crystal  symmetry  case  method  theoretical smallest direct gap [eV]  median energy of the optical transitions [eV]
F5HHfK2  Amm2  at 16 gigapascals  HSE06 hybrid DFT  7.353  15.56